Calculated properties

Within DD-PBE0 on HSE06 geometries, a lanthanum–lithium defect pair (La_Hf–Li_i) in m-hafnium oxide (charge +2, spin 1, about C1 symmetry, nucleus: O with 2 Hf at 2.05 to 2.10 Å, 1 O at 2.10 Å and 1 La at 2.35 Å, 3.31 Å from the atom with the most spin) is found to have an isotropic ¹⁷O HFCC of -26.9 MHz, a ¹⁷O dipolar hyperfine coupling T (A∥ = a_iso + 2T) of -39.4 MHz, a ¹⁷O nuclear quadrupole coupling e²Qq/h of -7.83 MHz and an atomic spin population (Voronoi partitioning) of 0.471 electrons.